{"formula": "GeLa2MgO6", "sg": "C2/m", "xc": "HSE06 hybrid DFT", "calculated smallest direct gap [eV]": 5.624}
{"formula": "GaAlN2", "sg": "R3m", "xc": "PET-OMAD-S (machine-learned potential)", "volume [Å³ per atom]": 10.9}
{"formula": "BaCa2O8Ta2", "sg": "R3m", "xc": "HSE06 hybrid DFT", "calculated band gap [eV]": 5.61}
{"formula": "CuIn3La4", "sg": "Pmm2", "case": "uniaxial [010] strain of -1%", "xc": "GGA-PBEsol", "calculated band gap [eV]": 0.00}
{"formula": "AlMo2W", "sg": "Ama2", "xc": "PET-MAD-S 1.6 (machine-learned potential)", "shear modulus (Hill average) [GPa]": 138.0, "Young's modulus (Hill average) [GPa]": 336.5, "Poisson's ratio (Hill average)": 0.219, "longitudinal speed of sound in a polycrystal [km/s]": 5.924, "transverse speed of sound in a polycrystal [km/s]": 3.553, "elastic Debye temperature [K]": 471.5}
{"formula": "Hf2N4VZr", "sg": "Pmm2", "xc": "GGA-PBEsol", "remark": "without LO-TO splitting", "highest zone-center phonon frequency [cm⁻¹]": 698}
{"formula": "Ca6S8Sn", "sg": "Fm-3m", "xc": "PET-OMat-S (machine-learned potential)", "volume [Å³ per atom]": 24.7}
{"formula": "K2MgSe4Zn2", "sg": "C2/m", "xc": "r2SCAN-L", "formation energy [eV per atom]": -1.13}